crystal & case & theory & distance between the central Lu atom and a coordinating H atom [angstrom] & hydrogen–lutetium–hydrogen angle [deg] \\
\hline
gaseous LuH2⁺ & singlet, cation of: lutetium dihydride & ωB97X-D3(BJ) & 1.849 & 108 \\